Simulation summary

butanal adsorbed on amorphous SiO2 with 4.1 OH per nm² (molecularly adsorbed at 0.69 per nm²) was studied in rev-vdW-DF2//r2SCAN+rVV10 (remark: the same calculation in r2SCAN+rVV10 missed its lab check; one small patch, and a learned potential made the glass; the surface is metastable, as it has a lower form; at best metastable, as a reacted form is lower in r2SCAN+rVV10), where its E_slab+ads − E_slab − E_ads,free equals -1.14 eV.
Si on Ga's site next to interstitial F in InGaZnO4 (space group P2/m) (Ga and Zn ordered in rows, charge +1, spin 1/2, about C1 symmetry, nucleus: In with 6 O at 2.15 to 2.25 Å, 4.93 Å from the atom with the most spin) was studied in HSE06 (remark: a lower, rearranged state exists; the isotropic part lacks core polarization), where its ¹¹⁵In isotropic hyperfine constant equals -10.1 MHz and its anisotropic ¹¹⁵In hyperfine interaction constant b (A∥ = a + 2b) equals -0.21 MHz.
Within transition-state theory on RPBE with r2SCAN+rVV10's prefactor, a lone Mo adatom on the Ru-alloyed Ta(110) surface, with Ru in 25% of top-layer sites (remark: not checked against measurements; the added element's arrangement is assumed; the prefactor is assumed, and may be tenfold off) is found to have a rate constant k_ex(25 °C) per path for exchange with a surface atom of 3e-06 s⁻¹, a rate constant k_ex(100 °C) per path for exchange with a surface atom of 0.014 s⁻¹, a rate constant k_ex(250 °C) per path for exchange with a surface atom of 220 s⁻¹ and a rate constant k_ex(400 °C) per path for exchange with a surface atom of 47000 s⁻¹.
Substitutional C on the Al site complexed with interstitial O in corundum (alumina) (q = +2, S = 1/2, approximately C1 symmetry) was studied in PBEsol on HSE06 geometries, where its summed spin population Σρ(Al) equals 0.00 electrons, its summed spin population Σρ(C) equals 0.00 electrons and its summed spin population Σρ(O) equals 1.00 electrons.
The reaction Mo(NMe2)4 → C8H23MoN4* + H* (by C-H scission; Mo(NMe2)4 = tetrakis(dimethylamido)molybdenum) on clean (110) facet of Mo (surface cell area 1.12 nm²) was studied in rev-vdW-DF2//r2SCAN+rVV10 (remark: r2SCAN+rVV10 missed its lab check on barriers; other bonds change too), where its transition-state level, with the zero of energy at the separated reactants equals -3.54 eV.
Within r2SCAN-D4//ωB97X-D3(BJ), the dissociative (e,2e) reaction of gas-phase AsO2F leading to neutral AsO2 and the F⁺ ion (remark: not checked against measurements) is found to have a 0 K thermochemical limit for the reaction of 21.26 eV.
Within HSE06-D3(BJ)//r2SCAN+rVV10, the reaction [C2H3O2]* + HfCp2Me2 → Me* + [C2H3O2]Hf(C5H5)2Me* (HfCp2Me2 = bis(cyclopentadienyl)dimethylhafnium) at a full inhibitor layer of acetic acid (bound by AcOH + OH* → C2H3O2* + H2O; 6.7 per nm²) on amorphous HfO2 with 6.7 OH per nm² (1.19 nm² cell) (remark: not checked against measurements; from a constrained structure, not a true saddle; one patch of a glass that a learned potential made) is found to have a transition-state level, with the zero of energy at the separated reactants of 1.04 eV and an activation barrier from the adsorbed state of 1.87 eV.
Within rev-vdW-DF2//r2SCAN+rVV10, the reaction GeH4(g) → GeH3* + H* (dissociative adsorption) at the two atoms of one dimer (bare Ge and bare Ge) on clean Si(001)-(2×1) with its surface layer replaced by Ge (2.36 nm² supercell) (remark: not checked against measurements) is found to have a pre-reaction adsorption energy, negative when bound of -0.33 eV and an energy change on going from the separated reactants to the product of -1.43 eV.
Interstitial Fe in diamond cubic Si (space group Fd-3m) (net spin 3 μB at charge +1 and 2 μB at charge 0) was studied in DD-r2SCAN + one-dimensional multiphonon theory with HSE06 coupling (remark: this level is far from its measurements; from an extrapolated curve; other routes probably dominate; such values missed their lab check badly, and real capture can be far faster), where its electron capture cross-section σ_n at 300 K via direct multiphonon emission, defect charge q = +1 before capture equals 3.5e-22 cm² and its hole capture cross-section σ_p at 300 K via direct multiphonon emission, defect charge q = 0 before capture equals 6.6e-19 cm².
Within harmonic transition-state theory on optB88-vdW//rev-vdW-DF2, the reaction Ru(acac)* + O* → Ru(CH3C(O)CHC(CH2)O)* + OH* on Ru(10-11) (acac: acetylacetonate) (remark: the same calculation in rev-vdW-DF2 missed its lab check on barriers; the barrier may be too low, as DFT didn't follow the whole path) is found to have a log10 k_b (s⁻¹ per site, unit coverages) at 300 °C of 5.4.
The reaction [CH3O3S]* + Hf(NMe2)4 → NMe2* + [CH3O3S]Hf(NMe2)3 (Hf(NMe2)4 = tetrakis(dimethylamido)hafnium) at a full inhibitor layer of methanesulfonic acid (bound by MeSO3H + NH2* → CH3SO3* + NH3; 3.4 per nm²), less one molecule per cell, on amorphous Si3N4 with 4.3 NH2 and 4.3 NH per 100 Å² of surface (surface cell area 1.16 nm²) was studied in HSE06-D3(BJ)//r2SCAN+rVV10 (remark: not checked against measurements; its edge-sharing tetrahedra may be unusually reactive; one patch of a glass that a learned potential made; the slab has a lower form), where its reaction energy before product desorption, relative to the separated reactants equals -1.52 eV.
Within DD-RSH-CAM, substitutional Zr on the Mg site in rock-salt magnesium oxide is found to have a zero-phonon line for hole capture in charge state +1 of 6.24 eV, a Franck–Condon relaxation energy on hole trapping by the +1 charge state of 1.35 eV, a mean phonon energy ħω for hole capture at q = +1 of 83 meV, a S (Huang–Rhys, lower bound) for h⁺ capture at q = +1 of 16.3, a ΔE_b (classical, nonradiative hole capture, q = +1) of 4.46 eV and a peak photon energy emitted if hole capture by the +1 charge state is radiative of 4.90 eV.
Within scalar-relativistic Hartree-Fock, a neutral B atom interacting with a neutral Ti atom in vacuum (lowest potential curve found, separated-atom asymptote set to zero) (remark: not checked against measurements) is found to have a V(r = 0.1 Å) of 8170.3 eV, a V(r = 0.125 Å) of 5748.3 eV, a V(r = 0.15 Å) of 4252.6 eV, a V(r = 0.2 Å) of 2530.6 eV, a V(r = 0.25 Å) of 1599.0 eV and a V(r = 0.3 Å) of 1057.0 eV.
Within PBEsol, substitutional Fe on the Sc site in L12 scandium trialuminide (remark: not checked against measurements) is found to have a diagonal component of the isotropic elastic dipole tensor, P_11 = P_22 = P_33 (positive for lattice expansion) of -5.5 eV.
Within r2SCAN+rVV10, a shorted capacitor of wurtzite AlN (0001) between Ti-ended TiB2(0001) electrodes (8 cation planes thick, AlB2-type TiB2 strained to fit the film, abrupt single-domain model, at the interface that the polarization points away from) (remark: not checked against measurements) is found to have an interface distance d from the film's terminal cations to the electrode's first atomic layer of 2.27 Å, a buckling Δz of the first electrode plane of 0.00 Å, a total Bader charge in the interface-side half of the electrode slab of 6.70 e/nm², an average net Bader charge of the outermost N in the film of -2.35 e and a furthest extent of the film's nitrogen beyond its last cation layer towards the electrode of 0.64 Å.
t-phase Hf0.5Zr0.5O2 (P42/nmc) with 3.12% Cd (cation-site basis) and 1.56% compensating O vacancies (O-site basis) (zero external stress, random alloy modelled by one Zr16Hf15CdO63 SQS) was studied in r2SCAN+rVV10 (remark: not checked against measurements), where its mean optical dielectric constant equals 4.91.